{"compound": "α-quartz SiO2", "space_group": "P3_221", "system": "carbon on the silicon site next to hafnium on the silicon site, charge state +1, C1 symmetry", "method": "RPBE at r2SCAN's lattice", "mean distance from C to 2 O neighbours (for the defect's C) [Å]": 1.281}